Calculated properties

At the harmonic transition-state theory on r²SCAN+rVV10//rev-vdW-DF2 level, the surface reaction CH$_{3}$C(O)$_{2}$CHC(CH$_{3}$)O_ads → CH$_{3}$C(CH)O_ads + CH$_{3}$C(O)O_ads over Mo(321) (remark: the same calculation in rev-vdW-DF2 missed its lab check on barriers) shows a log10(k$_{1}$/s⁻¹), forward step, T = 200 °C of 8.8, a log10(k$_{1}$/s⁻¹), forward step, T = 300 °C of 9.6, a log10(k$_{1}$/s⁻¹), forward step, T = 400 °C of 10.1 and a log10 of the reverse rate constant in s⁻¹ at 300 °C, per site at unit coverages of 2.3.
At the harmonic transition-state theory on r²SCAN+rVV10//rev-vdW-DF2 level, the PtCl(CO)* → Pt(CO)* + Cl* step on the Si-terminated PtSi(011) slab (axes b < a < c) (remark: the same calculation in rev-vdW-DF2 missed its lab check on barriers) shows a log10(k$_{1}$/s⁻¹), forward step, T = 200 °C of 11.2, a log10(k$_{1}$/s⁻¹), forward step, T = 300 °C of 11.4, a log10(k$_{1}$/s⁻¹), forward step, T = 400 °C of 11.5 and a log10 of the reverse rate constant in s⁻¹ at 300 °C, per site at unit coverages of 4.5.
According to harmonic transition-state theory on optB88-vdW//rev-vdW-DF2, the reaction Cu(CH3N(CH3)CH2C(CH3)O)(dmap)* → Cu(dmap)* + CH3N(CH3)CH2C(CH3)O* on Cu(111) (dmap: 1-dimethylamino-2-propoxide) (remark: the same calculation in rev-vdW-DF2 missed its lab check on barriers; no saddle was found on the path) has a log10(k$_{1}$/s⁻¹), forward step, T = 200 °C of 11.2, a log10(k$_{1}$/s⁻¹), forward step, T = 300 °C of 11.6, a log10(k$_{1}$/s⁻¹), forward step, T = 400 °C of 11.9 and a log10 of the reverse rate constant in s⁻¹ at 300 °C, per site at unit coverages of 13.1.
According to harmonic transition-state theory on r²SCAN+rVV10//rev-vdW-DF2, the reaction Ni(EtCp)2* → Ni(EtCp)* + (EtCp)* on Al/Ni-terminated NiAl(110) (remark: the same calculation in rev-vdW-DF2 missed its lab check on barriers; the saddle is mainly another motion than the bond's breaking) has a log10(k$_{1}$/s⁻¹), forward step, T = 200 °C of 4.4, a log10(k$_{1}$/s⁻¹), forward step, T = 300 °C of 5.8, a log10(k$_{1}$/s⁻¹), forward step, T = 400 °C of 6.9, a log10 of the reverse rate constant in s⁻¹ at 300 °C, per site at unit coverages of -8.5 and a log10 of the reactive sticking probability at 300 °C of -4.5.
According to harmonic transition-state theory on rev-vdW-DF2, the reaction Ta(N(CH3)2)2(NH3)* → Ta(N(CH3)2)2(NH2)* + H* on N-terminated ε-TaN(10-11) (remark: this method missed its lab check on barriers) has a log10(k$_{1}$/s⁻¹), forward step, T = 200 °C of 6.9, a log10(k$_{1}$/s⁻¹), forward step, T = 300 °C of 7.8, a log10(k$_{1}$/s⁻¹), forward step, T = 400 °C of 8.5 and a log10 of the reverse rate constant in s⁻¹ at 300 °C, per site at unit coverages of -4.3.
According to harmonic transition-state theory on rev-vdW-DF2, the reaction Ru(chd)(CO)* → Ru(chd)* + CO* on Ru(10-15) (chd: 1,3-cyclohexadiene) (remark: this method missed its lab check on barriers) has a log10(k$_{1}$/s⁻¹), forward step, T = 200 °C of 12.1, a log10(k$_{1}$/s⁻¹), forward step, T = 300 °C of 12.4, a log10(k$_{1}$/s⁻¹), forward step, T = 400 °C of 12.6 and a log10 of the reverse rate constant in s⁻¹ at 300 °C, per site at unit coverages of 9.4.
According to harmonic transition-state theory on RPBE//rev-vdW-DF2, the decomposition of surface-bound CH$_{3}$C(CH$_{3}$)N to surface-bound CH$_{3}$C(CH$_{2}$)N and hydrogen adatom on Co(0001) has a log10(k$_{1}$/s⁻¹), forward step, T = 200 °C of 2.2, a log10(k$_{1}$/s⁻¹), forward step, T = 300 °C of 3.9, a log10(k$_{1}$/s⁻¹), forward step, T = 400 °C of 5.2 and a log10 of the reverse rate constant in s⁻¹ at 300 °C, per site at unit coverages of 5.8.
According to harmonic transition-state theory on RPBE//rev-vdW-DF2, the reaction SiBr2CH3* → SiBrCH3* + Br* on Si-terminated TaSi2(10-12) has a log10(k$_{1}$/s⁻¹), forward step, T = 200 °C of 13.0, a log10(k$_{1}$/s⁻¹), forward step, T = 300 °C of 13.1, a log10(k$_{1}$/s⁻¹), forward step, T = 400 °C of 12.9 and a log10 of the reverse rate constant in s⁻¹ at 300 °C, per site at unit coverages of 9.7.
According to harmonic transition-state theory on rev-vdW-DF2, the reaction Mo(HN(CH3)2)(N(CH3)2)3(NH)* → Mo(N(CH3)2)3(NH)* + HN(CH3)2* on Mo/N-terminated β-Mo2N(001) (remark: this method missed its lab check on barriers; the barrier may be too low, as DFT didn't follow the whole path; a much lower path may exist; the saddle is mainly another motion than the bond's breaking) has a log10(k$_{1}$/s⁻¹), forward step, T = 200 °C of -2.9, a log10(k$_{1}$/s⁻¹), forward step, T = 300 °C of 0.4, a log10(k$_{1}$/s⁻¹), forward step, T = 400 °C of 2.7 and a log10 of the reverse rate constant in s⁻¹ at 300 °C, per site at unit coverages of -10.6.
At the harmonic transition-state theory on rev-vdW-DF2 level, the reaction of adsorbed SiCl with adsorbed H to give adsorbed HCl and adsorbed Si on the (111) surface of NiSi terminated by both Ni and Si (remark: this method missed its lab check on barriers) shows a 200 °C forward rate constant per site at unit coverages, log10(k/s⁻¹) of -4.2, a 300 °C forward rate constant per site at unit coverages, log10(k/s⁻¹) of -1.2, a 400 °C forward rate constant per site at unit coverages, log10(k/s⁻¹) of 0.9 and a log10 of the reverse rate constant in s⁻¹ at 300 °C, per site at unit coverages of 10.7.
At the harmonic transition-state theory on rev-vdW-DF2 level, the reaction Ti(CH3CH(CH3)O)(CH3C(CH3)O)* → Ti(CH3CH(CH3)O)* + CH3C(CH3)O* on Al-terminated γ-TiAl(110) (remark: this method missed its lab check on barriers) shows a log10(k$_{1}$/s⁻¹), forward step, T = 200 °C of -3.9, a log10(k$_{1}$/s⁻¹), forward step, T = 300 °C of -1.0, a log10(k$_{1}$/s⁻¹), forward step, T = 400 °C of 1.1 and a log10 of the reverse rate constant in s⁻¹ at 300 °C, per site at unit coverages of 4.5.
At the harmonic transition-state theory on optB88-vdW//rev-vdW-DF2 level, RhCl(PF3)2* → RhCl(PF3)* + PF3* on Rh(111) (remark: the same calculation in rev-vdW-DF2 missed its lab check on barriers; it probably has a faster way to split) shows a log10(k$_{1}$/s⁻¹), forward step, T = 200 °C of 11.8, a log10(k$_{1}$/s⁻¹), forward step, T = 300 °C of 12.0, a log10(k$_{1}$/s⁻¹), forward step, T = 400 °C of 12.2, a log10 of the reverse rate constant in s⁻¹ at 300 °C, per site at unit coverages of 8.6 and a log10 of the reactive sticking probability at 300 °C of 0.0.